Computed values

We ran LAK with a full core hole on r2SCAN geometries on an O atom (neighbours Ga at 1.84 Å (which has 4 O), Ga at 1.84 Å (4 O), Zn at 1.93 Å (4 O)) in low-density a-InGaZnO₄ model with ρ = 5.53 g·cm⁻³ (pristine structure from quench run 3, 1 eV line broadening, absolute energy scale set by the measured peak of ZnO) (remark: such values missed their lab check; a learned potential made the glass) and found that its oxygen K-edge XAS onset (0.25 Mb cross-section threshold) is 532.35 eV, its E_centroid (O K-edge XAS, 528–548 eV) is 538.82 eV, its location of the 1st of 4 maxima in the O K-edge absorption cross-section is 535.6 eV, its O K-edge photoabsorption peak location (no. 2 of 4) is 538.1 eV, its hν at O K-edge XAS peak 3 of 4 is 541.8 eV and its E_peak (O K-edge XAS, peak 4 of 4) is 545.7 eV.